Calculated properties

According to r2SCAN+rVV10, Zr(NEtMe)4 adsorbed on hydroxylated α-Al2O3(0001), with 15.3 bridging OH per nm² (coverage 0.73 per nm², intact) (remark: not checked against measurements) has an adsorption energy (negative if bound) of -1.34 eV.

According to r2SCAN+rVV10//rev-vdW-DF2, CO2 on CO-precovered Ru(0001) (5.9 CO/nm²) (1.02 nm² cell) (remark: the same calculation in rev-vdW-DF2 missed its lab check on clean surfaces) has an adsorption energy (negative if bound) of -0.62 eV and a change in adsorption energy from the clean surface (positive if weaker) of 0.13 eV.

At the RPBE-D3//r2SCAN+rVV10 level, adsorbed GaF3 on alpha-cristobalite SiO2(101), 4.9 single SiOH/nm² (coverage 0.61 per nm², intact) (remark: the same calculation in r2SCAN+rVV10 missed its lab check) shows an adsorption energy (negative if bound) of -1.24 eV.

At the r2SCAN+rVV10 level, tricarbonyl(1,3-cyclohexadiene)ruthenium adsorbed on Si(100)-(2×1), with one H on each dimer atom (coverage 0.85 per nm², intact) (remark: not checked against measurements) shows an adsorption energy (negative if bound) of -0.48 eV.

At the HSE06-D3//r2SCAN+rVV10 level, pyridine adsorbed on aminated monoclinic HfO2(001), with 3.8 bridging NH2 and 3.8 bridging OH per nm² (coverage 0.95 per nm², intact) (remark: not checked against measurements; the surface is metastable, as it has a lower form) shows an adsorption energy (negative if bound) of -0.93 eV.

At the r2SCAN+rVV10//rev-vdW-DF2 level, adsorbed HCOOH on Mo(110) with preadsorbed O at 10.7 atoms/nm² (1.12 nm² cell) (remark: the same calculation in rev-vdW-DF2 missed its lab check on clean surfaces; the layer rearranges into a lower form than its reference) shows an adsorption energy (negative if bound) of -1.35 eV and a change in adsorption energy from the clean surface (positive if weaker) of 0.58 eV.